Calculated properties

hexagonal BaGa4O7 (P6_3/m); r²SCAN; orientationally averaged effective hole mass (harmonic average) 1.639 m_e; Hill shear modulus 70.52 GPa; E_Hill 182.9 GPa; elastic constant C11 250.3 GPa; elastic constant C12 120.5 GPa; elastic constant C13 82.89 GPa
hexagonal KCuTe (P-6m2); r²SCAN+SOC; orientationally averaged effective hole mass (harmonic average) 0.248 m_e
tetragonal Al2Se2Te (I4_1md); r²SCAN; orientationally averaged effective hole mass (harmonic average) 1.578 m_e; Hill shear modulus 19.31 GPa; E_Hill 46.73 GPa; elastic constant C11 62.88 GPa; elastic constant C12 11.07 GPa; elastic constant C13 12.60 GPa
orthorhombic Na4CuAgCl6 (Cmmm); PBEsol (remark: doubtful); orientationally averaged effective hole mass (harmonic average) 2.035 m_e
trigonal BSe (P-3m1), ultrathin sheet, 1 layer; r²SCAN+D3(BJ); orientationally averaged effective hole mass (harmonic average) 4.726 m_e
monoclinic Cu4Sb4SeS3Te4 (Pm); r²SCAN+D3(BJ) (remark: doubtful); orientationally averaged effective hole mass (harmonic average) 0.549 m_e
monoclinic AsP5 (Cm), ultrathin sheet, 3 layers; r²SCAN+rVV10; orientationally averaged effective hole mass (harmonic average) 0.332 m_e
monoclinic CaTlI3 (P2_1/m); rVV10; orientationally averaged effective hole mass (harmonic average) 0.710 m_e